Calculations on hexagonal Al$_{3}$Mg$_{4}$ [P6/mmm, No. 191] with DFT-r2SCAN yield a resistivity times mean free path along worst axis of 9.94 ×10⁻¹⁶ Ω m². Calculations on orthorhombic Cu$_{10}$MgSc [Pmmm, No. 47] with DFT-r2SCAN yield a field gradient Vzz (Sc) of 3.42 ×10²¹ V/m², a field gradient's asymmetry (Sc) of 0.08, a quadrupole coupling size (Sc) of 18.2 MHz, a highest NQR line (Sc) of 3.90 MHz, a field gradient Vzz (Mg) of 1.66 ×10²¹ V/m² and a field gradient's asymmetry (Mg) of 0.13. Calculations on orthorhombic Zn$_{4}$Pt$_{4}$La$_{3}$ [Immm, No. 71] with DFT-r2SCAN yield a permittivity at 633 nm (ε1) of -3.7 and a permittivity at 633 nm (ε2) of 17. With r²SCAN shifted to the HSE06 gap, we obtain for LaTaN3 [C2/m] a calculated onset above band gap of 0.23 eV, an onset of direct absorption at 10 per μm of 3.04 eV, a direct absorption at 589 nm of 0.00 per μm and an efficiency of an ideal solar cell 0.5 μm thick by direct absorption of 6.9 %. With r²SCAN+rVV10, we obtain for KSbTe2S6 [R3] an electron mass (in the ab plane) of 0.54 m_e and an electron mass (along c) of 0.47 m_e. With DFT-r2SCAN, we obtain for monoclinic Au$_{4}$AgMg [C2/m, No. 12] an elastic constant (C46) of -10.4 GPa. Calculations on MnSnGeO5 [C2/c] with r²SCAN+U shifted to the HSE06 gap yield an onset of direct absorption at 1 per μm of 4.25 eV, a calculated onset above band gap of 1.01 eV, an onset of direct absorption at 10 per μm of 5.22 eV, a direct absorption at 589 nm of 0.00 per μm and an efficiency of an ideal solar cell 0.5 μm thick by direct absorption of 0.3 %. With DFT-r2SCAN, we obtain for monoclinic silver bismuth tungstate (AgBiW$_{2}$O$_{8}$) [C2/m, No. 12] an electrons per atom (filled shells, W 5d) of 3.1, a band centre from the valence band top (filled shells, W 5d) of -4.74 eV, an electrons per atom (filled shells, O 2p) of 4.9 and a band centre from the valence band top (filled shells, O 2p) of -3.14 eV.